Simulation summary

We ran r2SCAN+rVV10 on trigonal Bi₂Se₃ (P3̄m1) (T = 300 K) and found that its median speed (heat carriers along the best direction) is 1.2 km/s and its median lifetime (heat carriers along the best direction) is 22 ps.

We ran PBEsol + spin-orbit coupling on orthorhombic NiCuAuZn (Pmmm) and found that its plasma energy (a) is 5.7 eV, its plasma energy (b) is 5.3 eV and its plasma energy (c) is 3.8 eV.